Simulation summary

compound	space group	system	theory	remark	result
the gas-phase ligand exchange WOF4 + SiCl4 → WOClF3 + SiCl3F	-	-	PBE0-D3(BJ)//ωB97X-D3(BJ)	not checked against measurements	enthalpy of reaction at 298 K -24.5 kJ mol⁻¹
amorphous GaZnO_x (Ga/Zn = 1/5)	-	O atom (neighbours Ga at 1.84 Å (which has 4 O), Zn at 1.90 Å (3 O), Zn at 1.95 Å (4 O); 2.86 Å from the defect) at an O vacancy (charge 0; the missing O was bonded to 4 Zn; nearest metals Zn at 1.6 Å, Zn at 1.7 Å, Zn at 1.7 Å, Zn at 2.0 Å and Zn at 3.1 Å)	r2SCAN ΔSCF	not checked against measurements; a learned potential made the glass	O 1s BE shift vs. mean O BE of the defect-free film -0.14 eV
diffusion of the pair of substitutional Cl and a vacancy on Si sites along the (114)[1-10] symmetric tilt grain boundary in C11b WSi2	-	-	RPBE	not checked against measurements	energy of the defect at the boundary minus that of the same defect in bulk WSi2 -2.71 eV
wurtzite ZnO	P63mc	Te on O's site, net spin 1 μB at charge +1 and 0 μB at charge 0	DFT (r2SCAN)	from an extrapolated curve; such values missed their lab check	ΔE_rel at q = +1, initial geometry q = 0 0.42 eV; mean number of phonons emitted (Huang–Rhys factor) on relaxing in charge state +1 from the charge 0 geometry 14
interfacial Mn in the Mo(110)/N-TiN(111) coincidence interface (N-terminated TiN)	-	one impurity atom per 0.98 nm², near-coincidence match of 14:13 surface cells, in-plane rotation 0.8°, misfit accommodated by straining TiN 0.2% and -2.7%	DFT (r2SCAN)	this method missed its lab check; an idealized interface, with no sites tried inside the TiN; the fracture surfaces are metastable	effect of solute on work of separation, per solute atom, Rice-Wang (positive = cohesion-enhancing, negative = embrittling), TiN-side fracture surface carrying the solute -1.89 eV; ΔW_sep (solute on the TiN fracture surface) -0.31 J/m²
SiH2I2* → SiHI2* + H* step on CsCl-type RuSi(110) with Ru/Si termination and a CO precoverage of 6.2 nm⁻²	-	simulation cell of 0.97 nm² in the surface plane	rev-vdW-DF2	this method missed its lab check on clean surfaces' barriers	activation energy of the reverse reaction from the separately adsorbed products 1.02 eV; apparent activation energy relative to the gas-phase reactant -0.53 eV
B1 magnesia	-	Li-Li pair (Li_Mg–Li_Mg), charge 0, spin 1, about D2h symmetry, nucleus: O with 5 Mg at 2.07 to 2.10 Å and 1 Li at 2.12 Å, 3.04 Å from the atom with the most spin, mean of 4 alike	PBEsol on HSE06 geometries	HSE06, which gave the structure, may spread the hole too far; not a gapped ground state in this method	¹⁷O Fermi contact term -1.08 MHz; axial component of the ¹⁷O hyperfine tensor, (A∥ − A_iso)/2 -2.09 MHz; C_Q(¹⁷O) -0.25 MHz; net spin within the atom's Voronoi cell 0.070 electrons
yttrium-doped Hf0.25Zr0.75O2 in the polar Pca2_1 phase, Y on 6.25% of cation sites with compensating V_O on 1.56% of O sites	-	unstressed, a single quasi-random Zr23Hf7Y2O63 supercell, uniform P reversal in which polar and spacer layers trade places	HSE06 on r2SCAN+rVV10 geometries	not checked against measurements	polarisation switching barrier 37.0 meV per formula unit
bixbyite indium(III) oxide	-	Zr-O pair (Zr_In–O_i), lowest-energy configuration for each charge state	DFT (r2SCAN)	not checked against measurements	P_min (q = +1, E_F at VBM), lowest principal value of the elastic dipole tensor P_ij (P > 0 for expansion) 5.6 eV; median eigenvalue of P_ij for q = +1 and E_F = E_v (positive = lattice expansion) 6.6 eV; largest elastic dipole eigenvalue at charge +1, Fermi energy at the valence-band maximum (positive if the lattice expands) 10.9 eV
atomic H adsorbed on Al/Rh-terminated RhAl(110) precovered with 2.0 Al(CH3) per nm²	-	1.01 nm² cell	r2SCAN+rVV10//rev-vdW-DF2	the same calculation in rev-vdW-DF2 missed its lab check on clean surfaces	formation energy referenced to gas-phase H2 -0.62 eV; ΔE_ads relative to the clean surface (positive = weaker adsorption) -0.02 eV
amorphous 2:1:1 indium-gallium-zinc oxide	-	O atom (bonded to 2 In and 1 Ga; 2.95 Å from the defect) at interstitial H (charge -1; as H on metal; nearest metals In at 1.8 Å, In at 2.7 Å, Zn at 2.8 Å, Zn at 2.9 Å and Zn at 3.5 Å)	LAK on r2SCAN geometries	such values missed their lab check; a learned potential made the glass; usually not the lowest form at this charge	¹⁷O NMR quadrupolar coupling parameter C_Q 5.05 MHz
cubic BN (F-43m) with S/(S+N) = 6.25% (5.3×10²¹ cm⁻³)	-	host at its undoped r2SCAN lattice constants, with an ordered array of neutral impurities	DFT (r2SCAN)	the same calculation in HSE06 missed its lab check	Δm*_opt/m*_opt due to SOC (rigid-band undoped host, same electron count) 0.0 %
TiSi2(001) (Strukturbericht C54, clean surface)	-	surface Ti atom (bonded to 7 Si, and to O of the adsorbate; 0.1 Å below the adsorbate-free surface's top heavy atom; one of 2 alike) beside reacted SO2 (split into 2 × O (on Si and Ti) and S (on Si and Ti)), coverage 0.64 × 10¹⁴ cm⁻²	r2SCAN on r2SCAN+rVV10 geometries	the thin slab distorts; the surface is metastable, as it has a lower form; other products may be lower	ground-state QTAIM charge of Ti 1.28 e; final-state partial charge on Ti from Bader analysis, including the charge of the core hole 0.89 e; max–min spread in initial-state Ti 2p3/2 chemical shifts among like atoms 0.17 eV
clean (110)-oriented In0.5Ga0.5As surface	-	C atom (bonded to 3 H and C) of intact adsorbed EtSH, coverage 0.69 × 10¹⁴ cm⁻²	r2SCAN+rVV10	the alloy is an ordered stand-in	bond length d(C-H) 1.09 Å; C–C bond length 1.51 Å; z − z(top heavy atom of the adsorbate-free surface) 3.2 Å
monoclinic hafnia	P21/c	Sr-vacancy pair (Sr_Hf–V_O), on O bonded to 3 Hf at 2.08 Å on average, magnetization 1 μB per cell at charge +1 and 0 μB per cell at charge 0	HISS	one charge is never the lowest (negative U); such values missed their lab check	accepting-mode phonon energy ħΩ for charge state +1, along the +1/0 configuration coordinate 28 meV; ΔE_rel at q = 0, initial geometry q = +1 1.49 eV; mean number of phonons emitted (Huang–Rhys factor) on relaxing in charge state 0 from the charge +1 geometry 44; accepting-mode phonon energy ħΩ for charge state 0, along the +1/0 configuration coordinate 30 meV; full width at half maximum of the emission band at 0 K for electron capture at charge +1 0.56 eV
amorphous In-Zn oxide (In:Zn = 2:1)	-	In atom (bonded to 5 O at 2.10 to 2.18 Å), defect-free, quenched sample 4	r2SCAN with semicore states	such values missed their lab check, which had only other elements; a learned potential made the glass	QCC C_Q for In-115 -154 MHz
surface Si3H8 splitting into SiH3SiH2 and SiH3, all adsorbed, on Ni/Si-terminated NiSi(111) precovered with 1.9 acac per nm²	-	1.54 nm² cell, acac: acetylacetonate	RPBE//rev-vdW-DF2	the surface itself rearranges; only an estimate, as no saddle converged; the clean surface's cell may differ in width	change in transition-state energy from the clean surface, with both energies relative to the gas 0.91 eV
Ni2Al3	P-3m1	Re migration by the vacancy mechanism, on Al's site, paired with a vacancy of Al, rich limits set by the pure elements or spontaneous vacancies, ignoring other compounds	optB86b-vdW on r2SCAN geometries	the same calculation in r2SCAN missed its lab check; diffusion in real samples may be far faster	Q with thermal equilibrium vacancies (Ni-rich limit) 2.94 eV; Q with thermal equilibrium vacancies (Al-rich limit) 3.97 eV
beta-gallium(III) oxide	-	Zn-vacancy pair (Zn_Ga–V_O), charge -1, on the O site with 3 Ga at 1.84 to 1.94 Å and the Ga site with 6 O at 1.94 to 2.07 Å, atom: Zn with 5 O at 1.98 to 2.15 Å, part of the defect	PBEsol ΔSCF on r2SCAN geometries	such values missed their lab check, which had only other elements	Zn 2p BE shift referenced to the zinc-on-gallium defect with charge -1 0.47 eV
reaction Ni(Me-amd)2(g) + 2 Al(CH3)3(g) → Ni(s) + 2 Al(Me-amd)(CH3)2(g) + C2H6(g)	-	Me-amd: N,N'-dimethylacetamidinate	RPBE//rev-vdW-DF2	this method missed its lab check, putting depositions too far uphill	reaction energy without zero-point or thermal corrections -4.20 eV; ΔG at 200 °C with each gas at 1 bar -3.79 eV; ΔG at 300 °C with each gas at 1 bar -3.73 eV; ΔG at 400 °C with each gas at 1 bar -3.67 eV
gas-phase ligand-exchange reaction Sn(C2H5)2(CH3)2 + Zn(C2H5)2 → Sn(C2H5)3(CH3) + Zn(C2H5)(CH3)	-	-	transition-state theory with Eckart tunneling on PBE0-D3(BJ)//ωB97X-D3(BJ)	not checked against measurements	log10 of the high-pressure-limit rate constant (cm³ molecule⁻¹ s⁻¹) at 100 °C -34.8; log10 of the high-pressure-limit rate constant (cm³ molecule⁻¹ s⁻¹) at 200 °C -31.0; log10 of the high-pressure-limit rate constant (cm³ molecule⁻¹ s⁻¹) at 300 °C -28.5; log10 of the high-pressure-limit rate constant (cm³ molecule⁻¹ s⁻¹) at 400 °C -26.6
a free-standing (100) film of 6 cation layers cut from antipolar orthorhombic (Pbca) Hf0.5Zr0.5O2	-	indexed on a 10.0 × 5.2 × 5.1 Å cell, Hf and Zr in alternate planes, with 1 × (O added as a peroxide) on each face per 27 Å² cell	r2SCAN on r2SCAN+rVV10 geometries	not checked against measurements	E_surf (mean of both faces, relative to the crystal and free O2 at 0 K) 2.04 J/m²; formation energy relative to monoclinic P21/c bulk and gas-phase O2 at 0 K 602.9 meV per cation; bulk energy of the parent phase with respect to monoclinic P21/c bulk 40.9 meV per cation; absolute vacuum-level difference between the two surfaces 0.00 eV
gaseous GaMe2(CH2SiMe3)	-	name: dimethyl(trimethylsilylmethyl)gallium	binary-encounter-Bethe (BEB) theory on G0W0 levels//ωB97X-D3(BJ)	not checked against measurements	total cross section for ionization by electron impact at 10 eV 0.142 Å²; total cross section for ionization by electron impact at 12 eV 1.09 Å²; total cross section for ionization by electron impact at 15 eV 3.79 Å²; total cross section for ionization by electron impact at 20 eV 10.1 Å²; total cross section for ionization by electron impact at 30 eV 18.7 Å²; total cross section for ionization by electron impact at 50 eV 25.1 Å²
gas-phase reaction [ZnMe(OMe)]2 → 2 ZnMe(OMe)	-	-	a collision-limit estimate on r2SCAN-D4//PBE0-D3(BJ)	not checked against measurements	upper bound on log10(k∞/s⁻¹) at 200 °C 1.8; upper bound on log10(k∞/s⁻¹) at 300 °C 4.7; upper bound on log10(k∞/s⁻¹) at 400 °C 6.8
HCOO* on dmbd-precovered Ru(10-15) (1.2 dmbd/nm²)	-	1.69 nm² cell, dmbd: 2,3-dimethylbutadiene	RPBE//rev-vdW-DF2	the same calculation in rev-vdW-DF2 missed its lab check on clean surfaces	formation energy taking H2O(g), CH4(g) and H2(g) as reference states 0.84 eV
CpH/Al-terminated NiAl(100)	-	-	rev-vdW-DF2	-	shortest C–Al bond length between adsorbate and surface 2.03 Å; maximum C-C bond length within the adsorbate 1.57 Å
grain-boundary diffusion of Ru in the fcc Rh Σ5 (001) twist boundary	-	-	DFT (r2SCAN)	this method missed its lab check	energy barrier for migration along [310] of the pair formed by Ru on a Rh site and a Rh vacancy 0.97 eV; energy barrier for migration along [-130] of the pair formed by Ru on a Rh site and a Rh vacancy 0.78 eV
AlEt3 adsorbed on fluorinated rutile SnO2(110), with 4.7 terminal F and 4.7 bridging F per nm²	-	coverage 0.78 per nm², reacted: its Al on 2 F, rearranged, and in the adsorbate 1 Al-C bond opened and 1 C-C bond formed	r2SCAN+rVV10	not checked against measurements; electrons probably enter the slab's conduction band, so it's sensitive to the cell and method; depends on the slab's thickness; counts from the monomer, though the vapour can be largely dimers	reactive chemisorption energy, gas-phase reference (negative = exothermic) -4.34 eV
zirconium disilicide	Cmcm	vacancy-assisted Be migration, replacing Si, paired with a vacancy on the Si sublattice, axis lengths c < a < b	PBEsol on r2SCAN geometries	not checked against measurements; activation energies built on it missed their lab check	E_m along [001] 1.28 eV; upper limit on the migration energy for diffusion in all three dimensions 1.66 eV; E_saddle,max (solute hops) − E_min (solute–vacancy pair) 1.28 eV
amorphous InGaZn4O7 with an amorphous Al2O3 overlayer	-	Zn atom (bonded to 1 N at 1.88 Å and 2 O at 1.96 to 2.11 Å; bonded to the added N; 2.8 Å into the amorphous InGaZn4O7 from the interface) at an O vacancy with added N (charge -1; 2.1 Å into the amorphous InGaZn4O7 from the interface) in a stack	hybrid DFT (HSE06)	one small model of the interface	IAO atomic charge of zinc in the electronic ground state 1.44 e
zinc blende GaN with Sr on 8.33% of the cation sites and Hf on 8.33% of the cation sites	-	stress-free, one quasi-random Ga40Sr4Hf4N48 cell	r2SCAN+rVV10	-	cell volume normalised by the number of cation sites 24.41 Å^3
LaCl3(10-10)	-	reaction La* + 3 Cl* + H2O(g) → La vacancy + LaCl2(OH)(g) + HCl(g) at a top La atom (originally bonded to 8 Cl), 1.96 nm² cell	r2SCAN+rVV10	this method missed its lab check on which materials etch	ΔE_rxn per atom removed (overall reaction) 5.47 eV